Simulation summary

* GaNbO<sub>2</sub> [P-6m2]: r²SCAN ρ 6.63 g cm⁻³, formation energy ΔE<sub>cp</sub> relative to the most competing phases 74 meV atom⁻¹, atomization energy per atom 5.76 eV/atom, D(E<sub>F</sub>) 0.12 per eV per atom
* Gd(CN<sub>2</sub>)F [Pnma]: r²SCAN (remark: the magnetic order is undecided) net magnetic moment μ 0.0 Bohr magnetons per atom
* Be2InSi2N5 [C2], (110) surface: r²SCAN (remark: may be polar) surface energy per unit area 2.5 J/m2
* AlTa3N4 [P63/mmc], (10-12) surface: GGA-PBEsol surface energy per unit area 2.8 J/m2
* LiVO<sub>3</sub>·H<sub>2</sub>O(001) [P1]: r2SCAN+rVV10 surface energy per unit area 0.3 J/m2
* δ′-Ti2N [I41/amd], neutral N vacancy, N-rich: GGA-PBEsol defect formation energy 4.9 eV
* Hf<sub>2</sub>Nb<sub>3</sub>AlSi<sub>2</sub>As(011) [Pnma]: r²SCAN (remark: on (011), next to Hf) energy barrier for dissociating gaseous CH<sub>4</sub> on the surface (r²SCAN) 0.41 eV, r2SCAN CH<sub>4</sub>* dissociation barrier 0.78 eV, E<sub>TS</sub>(CH<sub>4</sub> dissociation, r²SCAN) 0.41 eV
* ZnMn<sub>2</sub>N<sub>3</sub> [R3m]: r²SCAN formation energy from the elements -0.4 eV/atom